Computed values

Q: What does r2SCANh give for B<sub>16</sub>SbAs<sub>8</sub>P<sub>7</sub> (I-4)?
A: The volume is 12.9 Å³ per atom.

Task: estimate the r2SCAN+rVV10 result for La<sub>2</sub>Te<sub>5</sub> (Cmcm).
Answer: volume 32.1 Å³ per atom